Computed values

Within DD-PBE0, H_i in a-In-Sn-Zn-O (In:Sn:Zn = 3:1:2) (electron chemical potential at the CBM, ½H$_{2}$ as the reservoir) (remark: a learned potential made the glass; not checked against measurements) is found to have a σ(E$_{f}$) at the most stable site across samples, q = +1 of 0.10 eV and a standard deviation across samples of the formation energy at the most stable site in charge state -1 (hydride only for charge -1) of 0.09 eV.